formula; space group; system; functional; remark; result
tetragonal BaMgAsF; P4/nmm; -; GGA-PBEsol; -; formation energy from the elements -2.1 eV/atom
orthorhombic LaPt2Ga; Pnma; Al dopant on a Pt site (Al(Pt)) (5-fold site), substitution level 1/16; BEEF-vdW; doubtful: it includes the strain energy of another functional's geometry; substitution energy E_sub 1.0 eV